Calculated properties

* indium(II) telluride (InTe) (No. 160), 2D sheet, 1L: PBE+D3(BJ) (remark: doubtful) electron effective mass m* 0.15 m_e
* Zn2CdMgO4 (010) surface (No. 38), 3.9 Å thick film: DFT (PBEsol) surface energy 2.65 J/m²
* Si3GeSn2 (100) surface (No. 44), H-passivated thin film, t = 8.2 Å: HSE06@PBE computed minimum direct band gap 1.508 eV
* Al3P2As (No. 156), Te_As, substitution level 1/4: PBE+D3(BJ) (remark: doubtful: it includes the strain energy of another functional's geometry) substitution energy E_sub 1.19 eV